Simulation summary

Formula  Symmetry  Case  Method  Remark  Result
otherwise clean GaAs(001)-β2(2×4)  -  reaction AsH2* → AsH* + H* (decomposition of an adsorbed fragment; the group's H moves to a surface As atom that is three or more bonds from its site, and its As atom bonds to a surface Ga atom that is two bonds from its site) at a threefold atom at the trench's edge and the dimer atom that it bears (Ga-AsH2 and As-H), 2.55 nm² cell  rev-vdW-DF2//r²SCAN+rVV10  r2SCAN+rVV10 missed its lab check on barriers  barrier height 1.28 eV; ΔE‡_rev 0.70 eV
HF2⁻-mediated Hf–O bond scission in the HfO2 model cluster Hf(OH)3-OHf(OH)3 in water  -  no further explicit waters, etchant at 1 mol/L, a path on which the metal first binds the new group  r²SCAN-D4/SMD//B3LYP-D4  this method missed its lab check; includes the metal's uptake of water; the metal may hold too few waters; with so few waters the separated reactants lie too high, so the etchant seems too reactive; forms with a further bridge, which can be much lower, were left out  relative Gibbs energy of the post-reaction complex (25 °C, separated reactants as zero) -74.9 kJ/mol
ZrI4  C2/c  -  RPBE//rev-vdW-DF2  not checked against measurements; has imaginary modes  formation energy from the elements (from solid Zr and I₂ gas) -0.93 eV per atom
electron-induced dipolar dissociation of gaseous SnH3(NH2) into H⁻ and SnH2(NH2)⁺  -  -  PBE0-D3(BJ)//ωB97X-D3(BJ)  not checked against measurements  reaction threshold energy from thermochemistry at 0 K 9.31 eV
porous organosilicate glass (SiCOH) with a CH3:Si ratio of 2:3 (Si27C18O45H54 model)  -  reaction Si-CH3 + H2O → Si-OH + CH4 of one molecule with one Si-CH3 bond, at one 1.84 Å bond picked as typical, with the attacked Si bonded to 3 O and 1 C, and the leaving C to 3 H and 1 Si at angles of 111°, 111° and 111° to the bond  r²SCAN+rVV10  barely checked against measurements; the glass is a bond-switching model; probably about 0.2 eV too low, to judge by coupled cluster on molecules  barrier height ΔE‡ relative to the infinitely separated molecule and glass 1.83 eV; activation energy Ea from the lowest-energy pre-reaction state at the bond 2.29 eV
α-cristobalite SiO2(101) with 4.9 single silanols per nm²  -  band of the antisymmetric C-H stretch of CH3 bonded to N (the lower in wavenumber of 2 such; 2 modes per cell) at the reacting site after the step O-H* + SiMe2(NMe2)2 → O-SiMe2(NMe2)* + HNMe2, 1.6 nm² cell  r²SCAN+rVV10  not checked against measurements; the product may have lower forms  absolute IR intensity A per cell (E-field perpendicular to the surface) 15 km/mol
gaseous Cr(CO)2⁺  -  sextet, cation of: dicarbonylchromium  ωB97X-D3(BJ)  -  Hirshfeld charge of the chromium atom 0.58 e; Hirshfeld charge on each CO ligand 0.21 e; Cr Hirshfeld spin population 4.72; Hirshfeld spin population per carbonyl ligand 0.14
Si(CH3)(OC(CF3)(CHC(CF3)(O))) adsorbed on Cu(111)  -  -  rev-vdW-DF2  -  nearest-neighbour Si_ads–Cu_surf distance 2.28 angstrom; nearest-neighbour C_ads–Cu_surf distance 2.07 angstrom; nearest-neighbour O_ads–Cu_surf distance 2.12 angstrom; intra-adsorbate C–Si bond length 1.87 angstrom; intra-adsorbate Si–O bond length 1.66 angstrom; maximum O-C bond length within the adsorbate 1.42 angstrom
PtS2 → PtS + S (gas phase)  -  -  B2GP-PLYP-D3(BJ)//ωB97X-D3(BJ)  not checked against measurements  bond cleavage energy at 0 K 3.29 eV
amorphous In-Ga-Zn-O (In:Ga:Zn = 3:1:2)  -  O atom (neighbours Ga at 1.91 Å (which has 4 O), Zn at 2.05 Å (4 O), Zn at 2.09 Å (4 O), In at 2.22 Å (4 O); 3.13 Å from the defect) at an O vacancy (charge +1; the missing O was bonded to 2 In and 1 Ga; nearest metals Ga at 1.7 Å, In at 2.1 Å, In at 2.4 Å, Ga at 3.4 Å and Zn at 3.5 Å)  HSE06 on r²SCAN geometries  not checked against measurements; a learned potential made the glass; this form is never the stable one in HSE06  contact hyperfine parameter for O-17 -53.9 MHz; ¹⁷O hyperfine tensor eigenvalue closest to zero -45.4 MHz; ¹⁷O HFC tensor principal value of intermediate magnitude -45.7 MHz; principal ¹⁷O hyperfine coupling constant of largest magnitude -70.5 MHz
gas-phase dissociative ionization e⁻ + SiH2(NEt2)2 → SiH(NEt2)2⁺ + H + 2 e⁻  -  -  PBE0-D3(BJ)//ωB97X-D3(BJ)  not checked against measurements  reaction threshold energy from thermochemistry at 0 K 8.99 eV
polar orthorhombic (Pca21) Hf0.5Zr0.5O2 with Ce on 6.25% of the cation sites  -  (001) film at -2% biaxial strain, one quasi-random Hf15Zr15Ce2O64 cell, single domain, axis 1 the long one and 3 along the polarization as counted from fluorite  DFT (LDA)  not checked against measurements  piezoelectric charge constant d33,f of a clamped film, perpendicular to the film plane -2.79 pm/V
Cu in place of one Si atom 4.5 Å below the Mo/Si-terminated tetragonal MoSi2(110) surface  -  -  rev-vdW-DF2  run without spin, though it may be magnetic  height of Cu relative to the top atomic plane of the clean surface -4.56 angstrom; off-site displacement of Cu 0.05 angstrom; shortest Cu–Si distance 2.51 angstrom; shortest Cu–Mo distance 2.68 angstrom; Bader effective charge of Cu -0.19 e; maximum host-atom displacement Δr_max 0.11 angstrom
reactant complex of the gas-phase abstraction Ir(acac)(CO)2 + CH3 → Ir(CH3C(O)CHC(CH2)O)(CO)2 + CH4  -  doublet; acac: acetylacetonate  ωB97X-D3(BJ)  -  interatomic distance R(C-H) for the bond cleaved during the reaction 1.10 angstrom; MBO(C–H) for the bond broken during the reaction 0.95; C–H distance (bond formed in the reaction) 3.88 angstrom; Mayer bond order of the C–H bond formed in the reaction 0.00
the reaction CH2CHO* → CH2CO* + H* on Ru(0001)  -  -  non-spin-polarized r²SCAN+rVV10//rev-vdW-DF2 in VASP  the same calculation in rev-vdW-DF2 missed its lab check; these minima needn't be the lowest  forward reaction barrier relative to the local minimum directly before the TS 0.160 eV; reverse barrier from the local minimum just after the transition state 0.560 eV
w-AlN:In with In at 8.33% of cation sites  -  (0001) film at -2% biaxial strain, one quasi-random Al44In4N48 cell, single domain  DFT-PBEsol  the same calculation in r2SCAN+rVV10 missed its lab check  piezoelectric charge constant d33,f of a clamped film, perpendicular to the film plane 2.90 pm/V
amorphous In-Ga-Zn-O (In:Ga:Zn = 1:2:1)  -  Ga atom (neighbours O at 1.80, 1.83, 1.87 and 1.96 Å; nearest metal Ga at 2.96 Å; 2.59 Å from the defect) at interstitial H (charge 0; as H on metal; nearest metals Zn at 1.6 Å, Ga at 2.6 Å, Zn at 3.2 Å, Ga at 3.4 Å and In at 3.4 Å)  LAK on r²SCAN geometries  a learned potential made the glass; the structure isn't a minimum in HSE06; this form is never the stable one in HSE06  s-projected atomic spin population (PAW sphere) -0.001 electrons; α minus β p-electron population in the atom's PAW sphere -0.002 electrons; d spin density integrated over the atom's PAW sphere 0.000 electrons
deposition of solid Mo from gaseous Mo(C6H6)(CO)3 and O2 by Mo(C6H6)(CO)3 + 6 O2 → Mo + 6 CO2 + 3 CO + 3 H2, with all other species gaseous  -  -  RPBE//rev-vdW-DF2  this method missed its lab check, putting depositions too far uphill  ZPE-uncorrected reaction energy (electronic energies only) -21.33 eV; reaction free energy at 200 °C with each gas at 1 bar -24.89 eV; reaction free energy at 300 °C with each gas at 1 bar -25.52 eV; reaction free energy at 400 °C with each gas at 1 bar -26.16 eV
Si-N cleavage reaction in the SiN_x wet etch by aqueous HF (model cluster Si(NH2)2(OH)-NH2)  -  3 further explicit waters, etchant at 1 mol/L, associative path  PBE0-D3(BJ)/SMD//B3LYP-D4  this method missed its lab check  ΔG of the reactant complex vs. separated reactants (25 °C) -16.7 kJ/mol; Gibbs free energy of the first transition state (Si-F bond formation) relative to the separated reactants at 25 °C 12.3 kJ/mol; G(first intermediate, adduct) − G(separated reactants) at 25 °C -50.6 kJ/mol; relative Gibbs energy of the adduct INT2 (25 °C, separated reactants as zero) -49.6 kJ/mol; Gibbs energy at 25 °C of the second transition state, where the silicon–nitrogen bond breaks, referenced to infinitely separated reactants -31.8 kJ/mol; relative Gibbs energy of the post-reaction complex (25 °C, separated reactants as zero) -90.5 kJ/mol
melt-quenched amorphous InGaZnO4 (quench rate 3 K/ps)  -  Ga atom (neighbours O at 1.80, 1.84 and 1.93 Å; H at 1.65 Å; nearest metal Zn at 3.05 Å; 1.65 Å from the defect) at an O vacancy holding one H (charge +1; as H on metal; the missing O was bonded to 1 In, 1 Ga and 2 Zn; nearest metals Ga at 1.9 Å, Zn at 2.1 Å, Zn at 2.5 Å, In at 2.6 Å and Ga at 3.5 Å)  HSE06 on r²SCAN geometries  such values missed their lab check; a learned potential made the glass  ⁷¹Ga quadrupolar coupling constant C_Q -16.9 MHz; asymmetry ηQ of the quadrupole coupling tensor 0.16
Bi(NH2)2 + NH2 dissociation channel of the isolated Bi(NH2)3 molecule  -  -  r²SCAN-D4//ωB97X-D3(BJ)  not checked against measurements  bond cleavage energy at 0 K 2.35 eV
180° domain wall on the (21-30) plane in wurtzite AlN  -  an IDB* with a kink every 2½ cells, whose step moves those kinks, at +5% biaxial strain across the polar axis  HSE06 on r²SCAN+rVV10 geometries  not checked against measurements; small changes of the gap are unreliable  calculated Eg (of a single domain, on the supercell's k-mesh) 4.60 eV; calculated Eg (with the walls, on the supercell's k-mesh) 4.51 eV; valence band edge relative to the single-domain value 0.06 eV; conduction band offset relative to a single domain -0.03 eV
Si(111)-H surface with 3.5 nm⁻² of additional adsorbed H on top of one H per top Si atom  -  removal of one surface atom as SiH4(g), 1.15 nm² cell  rev-vdW-DF2//r²SCAN+rVV10  not checked against measurements; a rebuilt layer, which a real surface needn't reach; an upper bound  E_removal (easiest site found, any ligands from the surface) 1.17 eV
gas-phase dissociation CoCl2(tmeda) → CoCl(tmeda) + Cl  -  tmeda: tetramethylethylenediamine  ωB97M-V//ωB97X-D3(BJ)  not checked against measurements  bond cleavage energy at 0 K 4.29 eV